Calculated properties

At the GGA-PBEsol level, fcc Cu symmetric tilt Σ5 (210)/[001] GB with Sb solute (one solute atom per 0.86 nm²) (remark: only its sign in r2SCAN was checked against measurements) shows a Rice-Wang embrittlement energy per solute atom, signed negative for embrittlers and positive for cohesion enhancers, solute not redistributed after cleavage of -1.24 eV.
According to r²SCAN, Cu substituting for Ni at the Σ7 (321)[-111] symmetric tilt grain boundary in CsCl-type NiAl (one solute atom per 0.92 nm²) (remark: not checked against measurements) has a Rice-Wang embrittlement energy per solute atom, signed negative for embrittlers and positive for cohesion enhancers, solute not redistributed after cleavage of 0.12 eV, a change in work of separation per area, solute retained at the site exposed by cleavage of 0.02 J/m^2 and an energy to transfer the solute from a substitutional site in bulk NiAl to the free-surface site where cleavage leaves it of -0.17 eV.
According to RPBE, Cu at the Σ7 (321)[-111] symmetric tilt grain boundary in fcc Al (one solute atom per 1.19 nm²) (remark: only its sign in r2SCAN was checked against measurements) has a Rice-Wang embrittlement energy per solute atom, signed negative for embrittlers and positive for cohesion enhancers, solute not redistributed after cleavage of 0.24 eV.
At the r²SCAN level, F at the Σ7 (321)[-111] symmetric tilt grain boundary in bcc Mo (one solute atom per 0.93 nm²) (remark: only its sign was checked against measurements) shows a Rice-Wang embrittlement energy per solute atom, signed negative for embrittlers and positive for cohesion enhancers, solute not redistributed after cleavage of -3.26 eV and a change in work of separation per area, solute retained at the site exposed by cleavage of -0.56 J/m^2.
At the GGA-PBEsol level, O at the (101̄2)[12̄10] symmetric tilt grain boundary of hcp Ru (one solute atom per 0.69 nm²) (remark: only its sign in r2SCAN was checked against measurements) shows a Rice-Wang embrittlement energy per solute atom, signed negative for embrittlers and positive for cohesion enhancers, solute not redistributed after cleavage of -3.35 eV.
At the RPBE level, interstitial N at the Σ3 (111)[11̄0] symmetric tilt grain boundary in RhAl with the CsCl structure (one solute atom per 0.61 nm²) (remark: not checked against measurements; the fracture surfaces are metastable) shows a Rice-Wang change in work of separation per solute atom, solute at its most stable site on either fracture surface (negative if embrittling) of -1.62 eV.
At the r²SCAN level, P substituting for Sc at the Σ5 (310)[001] symmetric tilt grain boundary in L12 Al3Sc (one solute atom per 1.06 nm²) (remark: not checked against measurements) shows a Rice-Wang change in work of separation per solute atom, solute at its most stable site on either fracture surface (negative if embrittling) of -1.04 eV, a work of separation with solute minus that without, per area (solute at the most stable site of either fracture surface) of -0.16 J/m^2 and an energy to transfer the solute from a substitutional site in bulk Al₃Sc to its most stable site on either fracture surface of -2.63 eV.
At the GGA-PBEsol level, substitutional P on Si sites at the MoSi₂(110)/TiN(111) interface (tetragonal MoSi₂, Ti-terminated TiN) (one solute atom per 0.71 nm², matched at 4:9 surface cells, rotated by 0.1°, TiN strained by 0.9% and 0.6%) (remark: the same calculation in r2SCAN missed its lab check; an idealized interface, with no sites tried inside the TiN; the conductor would break within itself first) shows a Rice-Wang embrittlement energy per solute atom, signed negative for embrittlers and positive for cohesion enhancers, solute ending up on the MoSi₂ fracture surface of 0.21 eV.
According to GGA-PBEsol, tungsten impurity at the CSL Σ3 (111)[11̄0] symmetric tilt boundary in face-centred cubic rhodium (one solute atom per 0.75 nm²) (remark: only its sign in r2SCAN was checked against measurements) has a Rice-Wang change in work of separation per solute atom, solute at its most stable site on either fracture surface (negative if embrittling) of -0.29 eV.
At the GGA-PBEsol level, substitutional Sb on Si sites at the (110) twin boundary of MnP-type NiSi (one solute atom per 0.68 nm²) (remark: not checked against measurements; the fracture surfaces are metastable) shows a Rice-Wang embrittlement energy per solute atom, signed negative for embrittlers and positive for cohesion enhancers, solute not redistributed after cleavage of -1.00 eV.
According to RPBE, interstitial oxygen at the (211) twin boundary in C11b MoSi₂ (one solute atom per 0.85 nm²) (remark: not checked against measurements) has a Rice-Wang change in work of separation per solute atom, solute at its most stable site on either fracture surface (negative if embrittling) of -3.00 eV.
According to r²SCAN+rVV10, interstitial F at the coincidence interface of Al-terminated θ-CuAl2(001) with two sheets of graphene (one solute atom per 1.08 nm², matched at 3:20 surface cells, rotated by 15°, graphene strained by 3.5% and -0.4%) (remark: the same calculation in r2SCAN missed its lab check; an idealized interface, with no sites tried inside the graphene) has a Rice-Wang strengthening potency per solute atom for solute remaining on graphene after fracture (negative for an embrittler) of 3.63 eV and a change in the work of separation per area (solute on the graphene fracture surface) of 0.54 J/m².
According to r²SCAN, interfacial Si in the Cu(111)/Ta-TaN(0001) coincidence interface (Ta-terminated TaN, WC structure type) (one solute atom per 0.66 nm², matched at 4:3 surface cells, rotated by 30°, TaN strained by -0.6% and -0.6%) (remark: this method missed its lab check; an idealized interface, with no sites tried inside the TaN; the host has moments that may be an artifact; the conductor would break within itself first) has a ΔW_sep per solute atom (Rice-Wang), solute on the Cu fracture surface, negative for embrittlement of 0.13 eV and a work of separation with solute minus that without, per area (solute on the Cu side of the fracture) of 0.03 J/m^2.
According to GGA-PBEsol, Sb substituting for Si at the coincidence interface of tetragonal WSi2(110) with Si-terminated 3C-SiC(111) (one solute atom per 0.71 nm², matched at 4:9 surface cells, rotated by 0.2°, SiC strained by -1.7% and -2.5%) (remark: the same calculation in r2SCAN missed its lab check; an idealized interface, with no sites tried inside the SiC) has a Rice-Wang embrittlement energy per solute atom, signed negative for embrittlers and positive for cohesion enhancers, solute ending up on the WSi₂ fracture surface of -1.22 eV.
At the r²SCAN level, N segregated to the coincidence interface between Mo(001) and TiN(001) (one solute atom per 0.79 nm², matched at 8:9 surface cells, rotated by 45°, TiN strained by -0.7% and -0.7%) (remark: this method missed its lab check; an idealized interface, with no sites tried inside the TiN) shows a Rice-Wang embrittlement energy per solute atom, signed negative for embrittlers and positive for cohesion enhancers, solute ending up on the TiN fracture surface of 2.38 eV and an areal change in work of separation caused by the solute (negative if embrittling), solute on the TiN fracture surface of 0.48 J/m^2.
At the RPBE level, Cu substituting for Co at the coincidence interface of B20 CoSi(001) with Ti-terminated TiN(111) (one solute atom per 1.15 nm², matched at 6:15 surface cells, rotated by 0°, TiN strained by 1.5% and -2.4%) (remark: the same calculation in r2SCAN missed its lab check; an idealized interface, with no sites tried inside the TiN; the interface was relaxed in a higher electronic state; the conductor would break within itself first) shows a Rice-Wang embrittlement energy per solute atom, signed negative for embrittlers and positive for cohesion enhancers, solute ending up on the CoSi fracture surface of -0.34 eV.